ordered Mg$_{0.5}$Zn$_{0.5}$Te (space group P3m1, #156) by HSE06 → calculated smallest direct gap 2.414 eV